DFT results

Ti2Bi (I4/mmm, #139) (P = 6 GPa) was studied in DFT-r2SCAN, where its a-axis length equals 4.008 angstrom, its cell length c equals 14.36 angstrom, its volumetric mass density equals 8.775 g/cm3, its mean nearest-neighbour (NN) spacing equals 2.822 angstrom, its minimum first-shell distance around Ti equals 2.817 angstrom and its longest Ti–neighbour distance in the first coordination sphere equals 3.025 angstrom.
Within TM, NbRh (P4/mmm) is found to have a near-Fermi-level density of states (DOS, window half-width ≈ 0.2 eV) of 0.821 states/eV per atom and a mean Fermi speed of 6.104 10⁵ m/s.
Within PET-OMat-S (machine-learned potential), MnNi12Ag3 (P4/mmm, #123) is found to have a B_0 of 164 GPa.
Ni5FeCo4 (P4/mmm, #123) was studied in DFT-PBEsol, where its magnetization M equals 1.27 μB/atom.
IrNi5 (P-62m, #189) (P = 16 GPa) was studied in WC, where its magnetization M equals 0.56 μB/atom.
Within PET-MAD-S 1.6 (machine-learned potential), Cd2Zn4STe2Se3 (Cm, #8) (-3% equibiaxial strain in (001), other strain components zero) is found to have a strain energy of 19.48 meV/atom and an average in-plane stress (σ_xx + σ_yy)/2 (tensile > 0) of -4.263 GPa.
Au2NiSn (P4/nmm, #129) was studied in DFT-PBEsol, where its heat of formation equals -0.09 eV atom⁻¹.
NbTaInC (P-3m1, #164) was studied in DFT-r2SCAN, where its B_0 equals 176 GPa.
khatyrkite (Al2Cu) (under biaxial strain of -1.2% in the (100) plane) was studied in SevenNet-0 (machine-learned potential), where its strain energy equals 0.915 meV/atom and its average in-plane stress (σ_xx + σ_yy)/2 (tensile > 0) equals -0.885 GPa.
Within DFT (LDA), NbWS2Se2 (Pm, #6) (+1.6% equibiaxial strain in (001), other strain components zero) is found to have a near-Fermi-level density of states (DOS, window half-width ≈ 0.4 eV) of 0.379 states/eV per atom.
Within MACE-MPA-0+D3(BJ) (machine-learned potential), CaSnCd2O4 (P1, #1) is found to have a highest Γ-point phonon frequency of the simulation cell of 560.8 cm-1.
MnO4 (P2/m, #10) (moments aligned ferromagnetically) was studied in DFT (LDA), where its near-Fermi-level density of states (DOS, window half-width ≈ 0.4 eV) equals 0.550 states/eV per atom, its spin polarization near the Fermi level equals 37.92 % and its maximum local spin moment equals 1.631 μB.
Within DFT-r2SCAN, delafossite LaCuO2 (R-3m, #166) (under biaxial strain of -1.5% in the (11-20) plane) is found to have a strain energy of 4.998 meV/atom and an average in-plane stress (σ_xx + σ_yy)/2 (tensile > 0) of -2.982 GPa.
Within MACE-MPA-0 (machine-learned potential), In6NP4As (P3m1, #156) (remark: without LO-TO splitting) is found to have a highest phonon wavenumber at q = 0 (without LO–TO splitting) of 506 cm-1.
BaMnAl6 (P4/mmm) was studied in DFT-HSE06 (remark: doubtful: it relaxed to a cell whose proportions differ from the given one's by over 8%; without LO-TO splitting), where its highest phonon wavenumber at q = 0 (without LO–TO splitting) equals 349 cm-1.
Within DFT (LDA), C7H7NO2Te4 (P21/c, #14) is found to have a conduction-band effective mass of 4.35 m_0.
Within DFT (LDA), CN (P63mc) is found to have a near-Fermi-level density of states (DOS, window half-width ≈ 0.2 eV) of 0.419 states/eV per atom and a mean Fermi speed of 5.402 10⁵ m/s.
Within DFT-HSE06, Ti5MoCu4 (P4/mmm, #123) (at the lattice parameters of Ti5MoRu4) is found to have a computed band-gap energy of 0.00 eV.
CuFeBi (P4/nmm, #129) (+0.8% axial strain in the [001] direction) was studied in PBEsol+DMFT, where its maximum PM-phase persistent d-shell moment equals 2.018 μB and its highest instantaneous on-site magnetic moment of the d electrons equals 2.425 μB.
Within DFT-PBEsol, VRuCoAl (P4mm, #99) is found to have a lowest optical phonon frequency at Γ (imaginary shown as negative) of 177.9 cm-1.
Sr4AuZn3 (Pmm2) (-3% biaxial strain in the (001) plane) was studied in DFT-r2SCAN, where its V/N equals 30.3 Å3/atom.
Within DFT-PBEsol, CuZnF5 (C2/m, #12) (at the lattice parameters of CuHgF5) is found to have a near-Fermi-level density of states (DOS, window half-width ≈ 0.2 eV) of 0.257 states/eV per atom, a spin polarization near the Fermi level of 35.61 % and a maximum local spin moment of 0.595 μB.
Cr3Co (Cmcm, #63) was studied in DFT-PBEsol (remark: doubtful), where its magnetization M equals 0.69 μB/atom.
Within DFT-HSE06, Pd4Ag5 (Immm) (+3% biaxial strain in the (100) plane, other dimensions held) is found to have a near-Fermi-level density of states (DOS, window half-width ≈ 0.2 eV) of 0.240 states/eV per atom, a strain energy of 22.48 meV/atom and an average in-plane stress (σ_xx + σ_yy)/2 (tensile > 0) of 6.612 GPa.